Calculated properties

At the GGA-PBEsol level, a foreign Fe atom on the (111) crystal face of platinum (Pt) (Fm3̄m) (unreconstructed, with the B step (close-packed, with a triangular microfacet), on the vicinal (332) surface with terraces 12.8 Å wide, one Fe per 8.3 Å of step, with Fe in place of a top-layer Pt atom in the terrace's middle) shows a magnetic moment on the Fe atom of 3.2 Bohr magnetons. According to PBEsol on r2SCAN geometries, Fe diffusion by exchange with a vacancy in tungsten carbide (WC) (P6̄m2) (on W's site, paired with a vacancy of W) has a local magnetic moment on Fe in the most stable configuration of 0 Bohr magnetons. According to RPBE on r2SCAN geometries, Fe diffusion by exchange with a vacancy in osmium (Os) (P6₃/mmc) (on Os's site, paired with a vacancy of Os) has a local magnetic moment on Fe in the most stable configuration of 1.98 Bohr magnetons. According to PBEsol on r2SCAN geometries, Fe on Ti's site in Ti3SiC2 (P63/mmc) (the lowest of the inequivalent sites) has a magnetic moment on the Fe atom of 1.36 Bohr magnetons. At the r²SCAN level, Fe on W's site at the coherent twin boundary on (112) in W (Im-3m) shows a μ(Fe) at the nearest site to the fault plane of 2.79 Bohr magnetons and a magnetic moment of Fe far from the fault of 2.75 Bohr magnetons.